DFT results

NH₃* → NH₂* + H* on the Sc/Si-terminated ScSi(010) surface (lattice constants c < a < b) was studied in rev-vdW-DF2, where its N-H bond length in the transition state (breaking bond) equals 1.57 Å, its ν_imag of the transition state (magnitude, slab frozen) equals 1154 cm-1, its q_Bader(ads) at the TS equals -0.64 e and its zero-point energy contribution to the forward activation barrier equals -0.23 eV.